With r2SCAN+rVV10, we obtain for Al7Te8I5 [P1] a volume of 34 Å³ per atom.
With HSE, we obtain for Sr₂MoH₆ [#166] a volume of 13 Å³ per atom.
Calculations on KC₄ [#51] with r2SCAN+rVV10 yield a volume of 11 Å³ per atom.
Calculations on Fe2Ga [P4/mmm] with r²SCAN yield a volume of 12 Å³ per atom.